At the r2SCAN with HSE06 band edges level, a B(Ge) center in orthorhombic Ca2Ge (optimal growth conditions for forming the defect) shows a formation energy with Fermi level in mid gap of 1.74 eV.
At the r2SCAN+rVV10 with HSE06 band edges level, a Ga(Ti) center in 1T-S2Ti (optimal growth conditions for forming the defect) (remark: further charges may be stable) shows a formation energy with Fermi level in mid gap of 1.10 eV.
At the r2SCAN with HSE06 band edges level, interstitial Ca in CaZr(SO4)3 [R3c] (in the growth that favours it most) (remark: further charges may be stable) shows a formation energy with Fermi level in mid gap of 2.40 eV.
According to r2SCAN with HSE06 band edges, Si vacancy in BeAl2SiN4 [I-42m] (in the growth that favours it most) has a formation energy with Fermi level in mid gap of 8.24 eV.
According to r2SCAN with HSE06 band edges, a Te(S) center in Cu3STe3V [R3m, no. 160] (optimal growth conditions for forming the defect) has a formation energy with Fermi level in mid gap of 0.02 eV.
According to r2SCAN with HSE06 band edges, a Cl(Se) center in PRuSe [P21/c, no. 14] (optimal growth conditions for forming the defect) has a formation energy with Fermi level in mid gap of 1.29 eV.
According to r2SCAN+rVV10 with HSE06 band edges, a Zn(Mg) center in MgTe [F-43m, no. 216] (optimal growth conditions for forming the defect) has a formation energy with Fermi level in mid gap of 0.15 eV.
At the r2SCAN with HSE06 band edges level, F on O's site in Sr2ZnPdO5 [Cmc21] (site 4a at 0 0.36 0.68, in equilibrium with the phases into which the crystal would decompose) shows a formation energy with Fermi level in mid gap of 0.67 eV.